Within HSE06, a F–O defect pair (F_i–O_i) in 4H-silicon carbide (4H polytype, charge 0, spin 1/2, about Cs symmetry, nucleus: C with 1 O at 1.40 Å and 3 Si at 1.84 to 2.22 Å, with the most spin) (remark: this charge is never the stable one) is found to have a principal ¹³C hyperfine value (smallest in size) of 43.3 MHz, a principal ¹³C hyperfine value (middle in size) of 46.8 MHz, a principal ¹³C hyperfine value (largest in size) of 241 MHz and a core-polarization part of the isotropic ¹³C hyperfine coupling of -74.5 MHz.